| Compound | Symmetry | System | Method | Remark | Result |
|---|---|---|---|---|---|
| V3NbAl2N2 | No. 156 | (11-20) biaxial strain, ε∥ = +3%, ε⊥ = 0 | GGA-PBEsol | - | calculated band-gap energy 0.00 eV |
| NdIrP | I41md | - | SevenNet-l3i5 (machine-learned potential) | - | volume per atom 20.1 Å^3/atom |
| Hf4Pt4Zn3Cd | No. 2 | (010) biaxial strain, ε = -1.2% | AM05 | - | calculated band-gap energy 0.00 eV |
| NbSnS2Se2 | C2/m | +3% shear strain between [010] and [001] | r2SCAN+D3(BJ) | - | electronic density of states near the Fermi level (within about 0.2 eV) 0.419 states/eV per atom; strain energy 2.861 meV atom⁻¹; shearing stress (τ) 1.296 GPa |
| SiO2 | No. 141 | uniaxially strained by +1% along [100], zero transverse strain | MACE-MPA-0 (machine-learned potential) | - | strain energy 0.953 meV atom⁻¹; applied uniaxial stress (σ > 0 for tension) 1.496 GPa |
| CsCl-type LaIn | - | - | BEEF-vdW | - | c44 38.28 GPa; Poisson's ratio (Hill) 0.300; polycrystalline longitudinal sound velocity 3.355 km/s; aggregate shear-wave velocity VS 1.792 km/s; Debye temperature ΘD from the average sound velocity 188.6 K |
| Ti2Si2WC5 | No. 156 | - | r²SCAN | - | calculated band-gap energy 0.00 eV |
| ZrPtAl | No. 189 | uniaxially strained by -3% along [1-100], zero transverse strain | r²SCAN | - | mean nearest-neighbour distance 2.640 Å; shortest bond length from Al to its first coordination sphere 2.558 Å; longest Al bond length in the first coordination shell 3.166 Å |
| ZrVNi2Si4 | No. 99 | - | PBEsol+DMFT | - | long-time d-shell moment in the paramagnet (maximum over sites) 0.269 μB; max. instantaneous d moment 1.869 μB; quasiparticle mass enhancement factor m*/mb 1.250 |
| Mg2ScSbO6 | No. 146 | - | GGA-PBEsol | without LO-TO splitting | highest phonon wavenumber at q = 0 (without LO–TO splitting) 704 cm⁻¹ |
| Nb3RuMo4 | No. 123 | - | MACE-MPA-0 (machine-learned potential) | - | heat of formation -0.02 eV per atom |
| GdAsO4 | No. 88 | - | r²SCAN | - | electron band mass 1.35 mₑ |